First-principles data

Calculations on the (100) facet of Pt3Co8 [C2/m] (thickness t = 3.9 Å) with r2SCAN+rVV10 yield a density of states within about 0.2 eV of the Fermi level of 0.864 states/eV per atom, a spin polarisation near the Fermi level of -62.83 % and a largest spin moment on one atom of 2.171 μB.
Calculations on a substitutional Te impurity at the Se site (site 2 of 4) in Cd5MgSe6 [R3] (substituted fraction x = 1/12) with LMBJ yield a calculated widest gap near the Fermi level of 2.104 eV and a calculated gap between filled and empty levels of 2.104 eV.
Calculations on ZrLaSi [P4/nmm] with TM yield a density of states within about 0.2 eV of the Fermi level of 1.284 states/eV per atom.
With PET-OMat-S (machine-learned potential), we obtain for InPdRhY [F-43m] a formation energy of -0.7 eV per atom.
Calculations on Sb substituting for Te (site 7 of 7) in WMo3STe7 [P1] (1 in 28) with DFT-HSE06 yield a calculated widest gap near the Fermi level of 0.915 eV and a calculated gap between filled and empty levels of 0.000 eV.
With DFT-PBEsol, we obtain for the (11-20) facet of SnGa2Au2Sr [P-3m1] (thickness t = 9.0 Å) a surface energy of 0.7 J/m².
With DFT-r2SCAN, we obtain for a substitutional In impurity at the Ge site (site 2 of 2) in La5Ge2Sb [Fmmm] (substituted fraction x = 1/8) a lattice constant a of 11.90 Å, a lattice constant b of 11.91 Å, a lattice constant c of 13.93 Å, a mean distance from the doped site to its 9 nearest neighbours of 3.300 Å and a change in volume per atom of -0.200 %.
Calculations on a neutral Te vacancy in MoW3S6Te2 [P-6m2] (calculated in a cell of 36 atoms) with DFT-HSE06 (remark: doubtful) yield a calculated gap between filled and empty levels of 0.154 eV.
Calculations on Sn4Pb4Te5Se3 [Cm] with DFT-HSE06 (remark: doubtful: it includes the strain energy of another functional's geometry) yield an energy of mixing from PbSnSe2 and PbSnTe2 in the P21/m structure of 34.46 meV/atom.
With MACE-MPA-0+D3(BJ) (machine-learned potential), we obtain for Cd3PbTa4O14 [R-3m] a bulk modulus of 165 GPa.
Calculations on a substitutional vanadium impurity at the Ti site (site 3 of 3) in Al2CrTi3C2 [P3m1] (substituted fraction x = 1/12) with DFT-HSE06 yield a density of states within about 0.4 eV of the Fermi level of 0.330 states/eV per atom.
With HSEsol, we obtain for SnZn2AuSr [I4mm] a density of states within about 0.4 eV of the Fermi level of 0.307 states/eV per atom.
Calculations on ZrTi3O [Pm-3m] with DFT (LDA) yield a density of states within about 0.4 eV of the Fermi level of 0.976 states/eV per atom.
With DFT (LDA), we obtain for As substituting for Sb (site 1 of 3) in hexagonal Sb2Te [P-3m1] (1 in 24) (remark: doubtful: it includes the strain energy of another functional's geometry) a substitution energy of 0.2 eV.
With DFT-r2SCAN, we obtain for Ni2TiHfSi2 [Pmn2_1] a formation energy of -0.9 eV per atom.
With MS-B86bl, we obtain for a neutral In vacancy in InFe4Ta [F-43m] (calculated in a cell of 24 atoms) a density of states within about 0.4 eV of the Fermi level of 0.751 states/eV per atom, a spin polarisation near the Fermi level of -6.07 %, a net spin moment of the cell of 27.52 μB and a largest spin moment on one atom of 2.165 μB.
Calculations on Sr substituting for Ba (9-fold site) in BaGe2 [Pnma] (1 in 16) with PET-OMat-S (machine-learned potential) yield a substitution energy of 0.1 eV.
Calculations on a neutral N vacancy in RbC2N2I3 [Pmmn] (calculated in a cell of 32 atoms) with DFT-r2SCAN yield a net spin moment of the cell of 1 μB.
Calculations on a neutral Sc-on-Se antisite (site 1 of 3) in Sc5TeSe5 [P-1] (33-atom cell) with DFT-HSE06 yield a density of states within about 0.4 eV of the Fermi level of 0.452 states/eV per atom.
Calculations on a neutral B vacancy in Co4B6O13 [I-43m] (46-atom cell, from the pure elements) with DFT-PBEsol (remark: not the ground state) yield a formation energy of 7.3 eV.
With DFT-PBEsol, we obtain for a substitutional Ga impurity at the Co site in AlCoMn2 [F-43m] (substituted fraction x = 1/8) (remark: doubtful) a substitution energy of 1.0 eV.
With r2SCAN+SOC, we obtain for Cd substituting for Sb in Au5AgSb [P4/mmm] (1 in 4) a density of states within about 0.4 eV of the Fermi level of 0.343 states/eV per atom.
With DFT (LDA), we obtain for Ni3PtCa2 [R-3m] a density of states within about 0.4 eV of the Fermi level of 0.761 states/eV per atom.
Calculations on a neutral Ga vacancy (site 2 of 3) in Al4Ga3As6Sb [Imm2] (28-atom cell, μi = μi(pure element)) with DFT-PBEsol yield a formation energy of 3.3 eV.